the dissociation of adsorbed HCOOH into adsorbed CHOH and O on Ru(10-15) at an EtCp precoverage of 1.8 nm⁻² (in-plane cell area 1.69 nm²) was studied in r2SCAN+rVV10//rev-vdW-DF2 (remark: the same calculation in rev-vdW-DF2 missed its lab check on clean surfaces' barriers; any barrier to entering the layer is left out), where its transition-state energy referenced to the vapor-phase reactant equals -0.62 eV.
the surface reaction MoO2Br2_ads → MoO2Br_ads + Br_ads on Mo(110) with 23.2 × 10¹⁴ cm⁻² of preadsorbed B (in-plane cell area 1.12 nm²) was studied in optB88-vdW//rev-vdW-DF2 (remark: the same calculation in rev-vdW-DF2 missed its lab check on clean surfaces' barriers; the saddle has no imaginary mode on a rigid slab), where its transition-state energy referenced to the vapor-phase reactant equals -1.94 eV and its transition-state destabilization relative to the clean surface, both energies referenced to the gas (positive = less stable) equals 3.18 eV.